Computed values

Compound; Symmetry; System; Method; Remark; Calculated band gap [eV]; observed
SnPb3Ge2Si2; C2; -; r2SCAN; -; 0.0; -
Ba3STe2; I4/mmm, No. 139; -; HSE06; -; 2.3; -
TiAgZnIn; P4mm, No. 99; -; optB86b-vdW; -; 0.0; -
NaSe; C2/m, No. 12; on the lattice of NaS; B1WC; -; 1.7; -
Ag3Sn; P63/mmc; -; HSE06; -; 0.0; Ag3Sn (Pmmn): band gap 0 eV (a metal, no gap)
SnCl3; C2/m, No. 12; at 8 GPa; LAK; doubtful: the cells may differ in a second way, such as a distortion that only some of them made, so their differences needn't come from the stated change; 2.3; -
TiPt5P; P4/mmm, No. 123; +0.75% shear strain between [110] and [001]; HSE06; -; 0.0; -
Zn3Al; P-1, No. 2; -; PBEsol; -; 0.0; -